Computed values

hexagonal La2O3, vacancy–aluminum defect pair (V_O–Al_La), defect charge +1, S = 1/2, O position (6 × La, d_avg = 2.73 Å), ~Cs point symmetry; DD-PBE0 on HSE06 geometries; net spin on all the Al atoms: 0.01 electrons; net spin on all the La atoms: 0.70 electrons; net spin on all the O atoms: 0.29 electrons
o-HfO2 in #29, silicon–aluminum defect pair (Si_Hf–Al_Hf), defect charge 0, electron spin 1/2, point symmetry ~C1; r²SCAN on HSE06 geometries (remark: a lower, rearranged state exists; the electron may be partly the host's own); net spin on all the Al atoms: -0.01 electrons; net spin on all the Hf atoms: -0.01 electrons; net spin on all the O atoms: 1.03 electrons; net spin on all the Si atoms: 0.00 electrons
wurtzite AlN, zirconium–hafnium defect pair (Zr_Al–Hf_Al), defect charge 0, total spin 1, approximate point group Cs; PBEsol on HSE06 geometries (remark: the ground state is unsure); net spin on all the Al atoms: 0.31 electrons; net spin on all the Hf atoms: 0.45 electrons; net spin on all the N atoms: 0.53 electrons; net spin on all the Zr atoms: 0.71 electrons
rutile SnO2 in #136, fluorine–aluminum defect pair (F_O–Al_Sn), +1 charge state, S = 1/2, symmetry close to Cs; HSE06; net spin on all the Al atoms: -0.01 electrons; net spin on all the F atoms: 0.00 electrons; net spin on all the O atoms: 1.02 electrons; net spin on all the Sn atoms: -0.01 electrons
zircon-type HfSiO4, silicon–aluminum defect pair (Si_Hf–Al_Si), defect charge 0, electron spin 1/2, point symmetry ~C1; r²SCAN on HSE06 geometries (remark: a lower, rearranged state exists); net spin on all the Al atoms: 0.00 electrons; net spin on all the Hf atoms: 0.00 electrons; net spin on all the O atoms: 1.02 electrons; net spin on all the Si atoms: -0.01 electrons
alpha-Al2O3 in #167, zinc–magnesium defect pair (Zn_Al–Mg_Al), defect charge -1, electron spin 1/2, point symmetry ~C1; DD-PBE0 on HSE06 geometries (remark: HSE06, which gave the structure, may spread the hole too far); net spin on all the Al atoms: -0.01 electrons; net spin on all the Mg atoms: 0.00 electrons; net spin on all the O atoms: 0.93 electrons; net spin on all the Zn atoms: 0.09 electrons
4H-SiC, magnesium–aluminum defect pair (Mg_Si–Al_Si), 4H crystal, complex on hexagonal (h) and cubic (k) silicon sites, Q = 0, electron spin 3/2, roughly Cs geometry; PBEsol on HSE06 geometries; net spin on all the Al atoms: 0.02 electrons; net spin on all the C atoms: 2.66 electrons; net spin on all the Mg atoms: 0.13 electrons; net spin on all the Si atoms: 0.19 electrons
wurtzite GaN in P63mc, Al on Ga's site next to Mn on Ga's site, charge +1, spin 3/2, about C1 symmetry; PBEsol on HSE06 geometries; net spin on all the Al atoms: 0.02 electrons; net spin on all the Ga atoms: 0.13 electrons; net spin on all the Mn atoms: 2.71 electrons; net spin on all the N atoms: 0.15 electrons
monoclinic ZrO2 in P21/c, Al on Zr's site next to Ta on Zr's site, charge -1, spin 1/2, about C1 symmetry; HSE06; net spin on all the Al atoms: 0.00 electrons; net spin on all the O atoms: 0.25 electrons; net spin on all the Ta atoms: 0.60 electrons; net spin on all the Zr atoms: 0.15 electrons
zircon (ZrSiO4), hydrogen–aluminum defect pair (H_i–Al_Si), defect charge -1, electron spin 1/2, point symmetry ~C1; HSE06 (remark: this charge is never the stable one); net spin on all the Al atoms: 0.00 electrons; net spin on all the H atoms: 0.02 electrons; net spin on all the O atoms: 0.21 electrons; net spin on all the Si atoms: 0.02 electrons; net spin on all the Zr atoms: 0.75 electrons
cubic diamond (C), beryllium–aluminum defect pair (Be_C–Al_C), +1 charge state, spin-1, near-C_3v symmetry; r²SCAN on HSE06 geometries; net spin on all the Al atoms: 0.08 electrons; net spin on all the Be atoms: 0.02 electrons; net spin on all the C atoms: 1.91 electrons
h-BN in #194, nitrogen–aluminum defect pair (N_B–Al_B), charge state -1, total spin S = 1/2, near-C1 symmetry, experimental lattice constants; HSE06 (remark: this charge is never the stable one; a lower, rearranged state exists); net spin on all the Al atoms: 0.25 electrons; net spin on all the B atoms: 0.47 electrons; net spin on all the N atoms: 0.28 electrons
anatase (TiO2), nitrogen–aluminum defect pair (N_O–Al_Ti), +1 charge state, S = 1/2, symmetry close to Cs; PBEsol on HSE06 geometries; net spin on all the Al atoms: 0.00 electrons; net spin on all the N atoms: 0.56 electrons; net spin on all the O atoms: 0.37 electrons; net spin on all the Ti atoms: 0.07 electrons
alpha-quartz SiO2 in P3221, Al on Si's site next to S on O's site, charge +2, spin 1/2, about C1 symmetry; DD-PBE0 on HSE06 geometries; net spin on all the Al atoms: 0.00 electrons; net spin on all the O atoms: 0.25 electrons; net spin on all the S atoms: 0.75 electrons; net spin on all the Si atoms: 0.00 electrons
ordered Hf0.5Zr0.5O2 in #7, yttrium–aluminum defect pair (Y_Zr–Al_Zr), ferroelectric orthorhombic phase with alternating (001) planes of Hf and Zr, q = -1, S = 1/2, near-C1 symmetry; HSE06 (remark: this charge is never the stable one); net spin on all the Al atoms: -0.01 electrons; net spin on all the Hf atoms: -0.01 electrons; net spin on all the O atoms: 1.02 electrons; net spin on all the Y atoms: 0.00 electrons; net spin on all the Zr atoms: 0.00 electrons